DFT results

formula  space group  system  functional  remark  result
Ag7CuPd2(21-1) surface  Pm  -  r²SCAN  on the first side of (21−1), nearest to Pd  barrier to splitting gaseous H2 in r2SCAN 0.05 eV; barrier to splitting adsorbed H2 in r2SCAN 0.27 eV; transition-state energy for splitting H2 in r2SCAN 0.05 eV
Mg2Rh2Al  I4/mmm  (001) surface  r²SCAN  on (001), nearest to Mg  barrier to splitting gaseous H2 in r2SCAN 0.92 eV; transition-state energy for splitting H2 in r2SCAN 0.92 eV
MgNi3C  Pm-3m  (100) surface  r²SCAN  on the MgNi side of (100), nearest to Ni  barrier to splitting gaseous H2 in r2SCAN 0.12 eV; transition-state energy for splitting H2 in r2SCAN 0.12 eV; energy of H2's fragments side by side in r2SCAN -1.34 eV
Mn3SnC  Pm-3m  (100) surface  r²SCAN  on the Mn2C side of (100), nearest to Mn  barrier to splitting gaseous H2 in r2SCAN 0.41 eV; transition-state energy for splitting H2 in r2SCAN 0.41 eV; energy of H2's fragments side by side in r2SCAN -0.37 eV
Ni2Mg2Si(001) surface  Immm  -  r²SCAN  -  barrier to splitting gaseous H2 in r2SCAN 0.71 eV; transition-state energy for splitting H2 in r2SCAN 0.71 eV; energy of H2's fragments side by side in r2SCAN -0.33 eV
ThScAsTe2(130) surface  Cmcm  -  r²SCAN  on (130), nearest to As and Th  barrier to splitting gaseous H2 in r2SCAN 0.61 eV; barrier to splitting adsorbed H2 in r2SCAN 0.79 eV; transition-state energy for splitting H2 in r2SCAN 0.61 eV; energy of H2's fragments side by side in r2SCAN 0.61 eV